r2SCAN+rVV10 gives CoSn₂₃Ge₈Te₃₂ (Cm) a ρ_calc of 6.28 g/cm³, an energy relative to competing phases of 41 meV per atom, an E_coh of 3.27 eV/atom and a density of states at the Fermi level of 0.09 per eV per atom.
r2SCAN+rVV10 gives the strontium gold oxide SrAu₂O₄ (I4₁/a) a ρ_calc of 9.37 g/cm³, an energy relative to competing phases of -218 meV per atom and an E_coh of 4.28 eV/atom.
r²SCAN gives AgCuZnSnSe₄ (I4̄) a ρ_calc of 5.65 g/cm³, an energy relative to competing phases of 13 meV per atom and an E_coh of 3.15 eV/atom.
r2SCAN+rVV10 predicts that K2Pt2Sn (C2/c) has a ρ_calc of 7.44 g/cm³, an energy relative to competing phases of 17 meV per atom, an E_coh of 3.86 eV/atom and a density of states at the Fermi level of 0.27 per eV per atom.